Calculated properties

According to HSE06, near-interfacial V_O in an amorphous SiO$_2$/InGaZnO$_4$ bilayer, both layers amorphous (4.3 Å deep in the a-InGaZnO$_4$ layer measured from interface 2, bonded to 4 Zn) (remark: one site in one model; a metastable level; the glass itself may hold the carrier; includes a wider rearrangement of the stack; this method missed its lab check) has an E$_t$ − E$_v$ (+1/0), a-InGaZnO$_4$ of 2.41 eV, a separation between the amorphous InGaZnO$_4$ conduction-band edge and the +1/0 trap level, E$_C$ − E$_t$ of 0.21 eV, an E$_t$ − E$_v$ (+1/0), a-SiO$_2$ of 3.58 eV and a separation between the amorphous SiO$_2$ conduction-band edge and the +1/0 trap level, E$_C$ − E$_t$ of 3.89 eV.